Simulation summary

Q: What does r2SCAN, from the optical spectrum give for TlNbSe2 [P-6m2]?
A: The intraband plasma energy ħω_p is 1.65 eV.

Task: estimate the DFT-HSE06 result for In2GaP3 [I-4m2].
Answer: BTE-calculated a-axis lattice thermal conductivity κL at T = 300 K at the HSE06 level 52.11 W m⁻¹ K⁻¹, HSE06-BTE κl ∥ b at 300 K 52.11 W m⁻¹ K⁻¹, κL along c at 300 K (HSE06, phonon BTE) 37.18 W m⁻¹ K⁻¹, phonon mean free path at 50% cumulative lattice thermal conductivity at 300 K (BTE, HSE06) 545.6 nm, directionally averaged lattice thermal conductivity κL of the isotopically pure crystal at 300 K from the HSE06 phonon BTE 48.16 W m⁻¹ K⁻¹ and relative contribution of four-phonon processes to the scattering of heat-carrying modes at 300 K, from the Boltzmann transport equation with HSE06 21.9 %

In the lab, VAs (Pnma) shows a density of 6.28 g/cm³.
Q: What does DFT-PBEsol give for MnP-type vanadium monoarsenide?
A: The ρ is 7.11 g/cm3, the energy above the convex hull of competing phases is -7 meV atom⁻¹ and the density of states at the Fermi energy is 0.46 per eV per atom.

Task: estimate the DFT-r2SCAN result for PdCu8 [I4/mmm].
Answer: intrinsic resistivity at 300 K 2.4 μΩ cm

Q: What does DFT-r2SCAN give for Sb10Te3 [R-3m] (remark: only rough, in a semimetal)?
A: The principal plasma energy ratio ħω_p,mid/ħω_p,max is 1.

Q: What does r2SCAN+U give for AgCr3O8 [C2/m]?
A: The ρ is 4.07 g/cm3 and the energy above the convex hull of competing phases is -15 meV atom⁻¹.

Task: estimate the r2SCAN+rVV10 result for LuTa7O19 [P-6c2].
Answer: ρ 8.82 g/cm3, energy above the convex hull of competing phases 9 meV atom⁻¹ and cohesive energy Ec 7.56 eV atom⁻¹

Q: What does DFT-r2SCAN give for the (0001) surface of SrBON [R-3c]?
A: The surface formation energy is 0.96 J m⁻².